## Cd3In2S6 [#8]
TASK results
calculated excess of the least direct gap over the band gap in TASK: 0.00 eV

## CaCdZn2Se4 [#121]
TASK results
calculated excess of the least direct gap over the band gap in TASK: 0.00 eV

## K4CdP2 [#166]
TASK results
calculated excess of the least direct gap over the band gap in TASK: 0.08 eV

## HoOF [#166]
TASK results
remark: 4f levels left out
calculated excess of the least direct gap over the band gap in TASK: 0.00 eV

## stannite Cu2CdSiTe4
TASK results
calculated excess of the least direct gap over the band gap in TASK: 0.08 eV

## Ga2AlN3 [#44]
TASK results
calculated excess of the least direct gap over the band gap in TASK: 0.00 eV

## MgHgSeS [#156]
TASK results
calculated excess of the least direct gap over the band gap in TASK: 0.00 eV

## CaB2C2 [#140]
TASK results
calculated excess of the least direct gap over the band gap in TASK: 0.16 eV

## SbSe2 [#12]
TASK results
calculated excess of the least direct gap over the band gap in TASK: 0.04 eV

## calcium ferrite-type SrIn2O4
TASK results
calculated excess of the least direct gap over the band gap in TASK: 0.06 eV

## Ag2BeSnS4 [#82]
TASK results
calculated excess of the least direct gap over the band gap in TASK: 0.00 eV

## Sr3MoO6 [#148]
TASK results
calculated excess of the least direct gap over the band gap in TASK: 0.00 eV